Calculated properties

Within DFT (r2SCAN), NbRhAl5 [P4/mmm] is found to have a B0 of 137 GPa.
Within HISS, Ca2PtNi3 [R-3m] is found to have a B0 of 107 GPa.
Within SevenNet-l3i5 (machine-learned potential), Ca6SiGe5 [C2] is found to have a B0 of 43 GPa.
Within DFT-PBEsol, MgLaNi2P2 [P-3m1] is found to have a B0 of 124 GPa.
Within SevenNet-l3i5 (machine-learned potential), ordered PbS0.25Se0.25Te0.5 [P4/mmm] is found to have a B0 of 40 GPa.
Within SevenNet-l3i5 (machine-learned potential), Co7NiGe4 [C2/m] is found to have a B0 of 200 GPa.
ordered Cd0.25Zn0.75S0.75Se0.25 [P3m1] was studied in DFT-PBEsol, where its B0 equals 69 GPa.
Within DFT-PBEsol, K2PdS2 [Pbam] is found to have a B0 of 36 GPa.
Fr3HI2 [P-3m1] was studied in hybrid DFT (HSE06), where its B0 equals 8 GPa.
MnCoZrSi2 [I-4m2] was studied in DFT (r2SCAN) (remark: doubtful), where its B0 equals 156 GPa.
Ga4B2As5Sb [P3m1] was studied in BEEF-vdW, where its B0 equals 65 GPa.
Zr6ZnBi2 [P-62m] was studied in DFT (r2SCAN), where its B0 equals 108 GPa.
C4O2Se4 [P2_1/c] was studied in MACE-MPA-0+D3(BJ) (machine-learned potential) (remark: doubtful: it relaxed to a cell whose proportions differ from the given one's by over 8%), where its B0 equals 17 GPa.
Within PET-OMat-S (machine-learned potential), MoRuIrO6 [P3m1] is found to have a B0 of 268 GPa.
Within DFT (r2SCAN), Y2Pt3PdGa2 [P3m1] is found to have a B0 of 134 GPa.
Na2MgSnSSe3 [Cm] was studied in PET-OMAD-S (machine-learned potential), where its B0 equals 29 GPa.
Within MACE-MPA-0 (machine-learned potential), ordered Cd0.5Hg0.5MnS2 [I-42m] is found to have a B0 of 51 GPa.
Within hybrid DFT (HSE06), K2H2Te [C2/c] is found to have a B0 of 14 GPa.
Mn3Pt5 [P2/m] was studied in DFT-PBEsol, where its B0 equals 215 GPa.
La2Pd4Si4ON [P4/mmm] was studied in MACE-MPA-0 (machine-learned potential), where its B0 equals 133 GPa.
trimanganese silicide [Pm-3n] was studied in DFT (r2SCAN) (remark: doubtful), where its B0 equals 300 GPa.
Sr2GaSiAs [P2_1/m] was studied in PET-OMat-S (machine-learned potential), where its B0 equals 34 GPa.
NaYSSe [R3m] was studied in SevenNet-l3i5 (machine-learned potential), where its B0 equals 41 GPa.
LaRhTl4Si2 [P4/mmm] was studied in hybrid DFT (HSE06), where its B0 equals 66 GPa.